* orthorhombic Y3Ge4(001) on top of trigonal Si3N4(10-10): r2SCAN+rVV10 (remark: this method failed a lab check: work of separation) interfacial work of separation 2.24 J/m^2
* Fd-3m La2Hf2O7(110) on P-4m2 CdZnTe2(100) [zincblende (110)]: r2SCAN+rVV10 interfacial work of separation 0.485 J/m^2, shortest interatomic distance across the interface 1.91 angstrom, interfacial dipole -1.22 eV
* film of Zr on InAlP2(001): r2SCAN with HSE06 band edges (remark: this method failed a lab check: a barrier's change between two contacts on one III–V crystal; this method failed a lab check: a barrier's change between two nitrides or other such compounds on Si or Ge) Schottky barrier Φn 1.02 eV, Schottky barrier Φp 1.21 eV
* MoAlGe [P3212]: r²SCAN compression modulus 176 GPa
* Nb5Al2C3 [R-3m], (10-11) surface: r²SCAN surface formation energy 2.4 J/m^2
* P63/mmc Mg(0001) on Fm-3m GeTe(111): r2SCAN+rVV10 shortest interatomic distance across the interface 2.63 angstrom, interfacial dipole -0.570 eV
* ilmenite-type CaSnO3(10-14) on top of cubic ScPdSb(110): r2SCAN+rVV10 interfacial work of separation 1.70 J/m^2, shortest interatomic distance across the interface 1.87 angstrom, interfacial dipole -0.236 eV
* W(110) on Al-ended Ti2AlC(0001) (211 MAX structure): r2SCAN+rVV10 interfacial work of separation 4.80 J/m^2, min(W_sep, 2γ_metal) 4.80 J/m^2, Young's contact angle 76.9 degrees, metal–substrate distance 2.13 angstrom
* CuGe [Imma, orthorhombic]: r²SCAN calculated energy gap 0.0 eV
* orthorhombic perovskite NaMgF3(010) on top of HfO2(010) [Pbca]: r2SCAN+rVV10 interfacial work of separation 1.97 J/m^2, shortest interatomic distance across the interface 1.94 angstrom, interfacial dipole -1.44 eV
* tetragonal Sr3SiO5(101) on a hexagonal CdS(10-10) substrate: r2SCAN+rVV10 with HSE06 band edges valence band offset ΔEv (positive if lower in CdS) -0.572 eV, conduction band offset ΔEc (positive if lower in CdS) 2.85 eV
* PtS2 on PtTeS: r2SCAN+rVV10 binding energy per unit area 15.2 meV/Å^2, d_int 3.26 angstrom, interfacial dipole -0.122 eV
* Ba0.5Sr0.5TiO3/NaTaO3 heterojunction on K0.5Ag0.5TaO3(001): a dielectric-dependent hybrid + SOC (remark: this method failed a lab check: barrier for electrons) conduction band offset ΔEc (positive if lower in Ba0.5Sr0.5TiO3) 0.408 eV
* orthorhombic Ca3SiO(100) on a cubic GaP(110) substrate: r2SCAN+rVV10 with HSE06 band edges valence band offset ΔEv (positive if lower in GaP) 0.911 eV, conduction band offset ΔEc (positive if lower in GaP) -0.748 eV
* 1T-PtTe2(0001) on top of full-Heusler Co2FeAl(111): r2SCAN+rVV10 interfacial work of separation 2.69 J/m^2, shortest interatomic distance across the interface 2.55 angstrom, contact potential difference Φ(PtTe2) − Φ(Co2FeAl) 0.406 eV
* tetragonal K2PtCl4(001) on a cubic NaF(100) substrate: r2SCAN+rVV10 with HSE06 band edges valence band offset ΔEv (positive if lower in NaF) 3.04 eV, conduction band offset ΔEc (positive if lower in NaF) -2.73 eV
* GdFeO3-type SrRuO3(010) on top of L12 NbRh3(100): r2SCAN+rVV10 interfacial work of separation 4.61 J/m^2, shortest interatomic distance across the interface 1.97 angstrom, contact potential difference Φ(SrRuO3) − Φ(NbRh3) -0.168 eV
* cubic SrN2O6(110) on top of orthorhombic Sb2S3(100): r2SCAN+rVV10 interfacial work of separation 0.327 J/m^2, shortest interatomic distance across the interface 2.85 angstrom, interfacial dipole 0.575 eV
* trigonal CaMg2Bi2(0001) on a hexagonal BaAgSb(11-20) substrate, lattice match 2: r2SCAN+rVV10 with HSE06 band edges valence band offset ΔEv (positive if lower in BaAgSb) 0.0936 eV, conduction band offset ΔEc (positive if lower in BaAgSb) 0.309 eV
* Cu2SnTe3 [Imm2, orthorhombic]: r2SCAN+rVV10 G-modulus 23 GPa, E 61 GPa
* interface between Ir3Ca and amorphous Al2O3: r2SCAN with HSE06 band edges (remark: a learned potential made the glass; doubtful) Schottky barrier Φp 4.84 eV
* Pb(111) on ZnO(10−10) (wurtzite structure): r2SCAN+rVV10 with HSE06 band edges Schottky barrier Φn -0.00441 eV
* GaN/In0.1875Al0.1875Ga0.625N heterojunction on GaN(0001): HSE06 + SOC conduction band offset ΔEc (positive if lower in GaN) -0.279 eV, calculated bandgap of GaN 3.22 eV, calculated bandgap of In0.1875Al0.1875Ga0.625N 2.89 eV
* Cd3Rh2Y3 [P-62m, hexagonal]: r²SCAN exothermicity of the reaction with Mg(s) 0.25 eV per Mg atom, first-step magnesium uptake by weight of starting material 6.0 %
* face-centered cubic Pt(111)/orthorhombic InGaN2(010) [wurtzite (10-10)] contact: r2SCAN+rVV10 with HSE06 band edges (remark: this method failed a lab check: a barrier's change between two metals on one substrate) Schottky barrier Φn 0.459 eV, Schottky barrier Φp 1.14 eV
* P-3m1 MgBe2N2(10-11) on I-42d CuBSe2(110): r2SCAN+rVV10 with HSE06 band edges valence band offset ΔEv (positive if lower in CuBSe2) 0.365 eV, conduction band offset ΔEc (positive if lower in CuBSe2) 3.45 eV
* KTaO3/SrSnO3 on SrSnO3(001): a dielectric-dependent hybrid + SOC valence band offset ΔEv (positive if lower in SrSnO3) 0.499 eV, calculated bandgap of KTaO3 3.66 eV, calculated bandgap of SrSnO3 4.28 eV
* I-42d MgGeP2(001) on Fm-3m SrO(100): r2SCAN+rVV10 with HSE06 band edges valence band offset ΔEv (positive if lower in SrO) 1.11 eV, conduction band offset ΔEc (positive if lower in SrO) -1.58 eV
* I4/mmm In(001) on Pmc21 InGaN2(010) [wurtzite (10-10)]: r2SCAN+rVV10 shortest interatomic distance across the interface 2.20 angstrom, interfacial dipole -0.287 eV
* CaI2 on HfS2: HSE06 with r2SCAN's spin-orbit shift calculated bandgap of HfS2 2.01 eV, calculated bandgap of CaI2 4.65 eV
* cubic BaS(100) on top of cubic C(100): r2SCAN+rVV10 interfacial work of separation 0.800 J/m^2, shortest interatomic distance across the interface 1.75 angstrom
* orthorhombic TaVO5(100) on a TiO2(101) [P42/mnm] substrate: r2SCAN+rVV10 with HSE06 band edges valence band offset ΔEv (positive if lower in TiO2) -1.31 eV, conduction band offset ΔEc (positive if lower in TiO2) -1.19 eV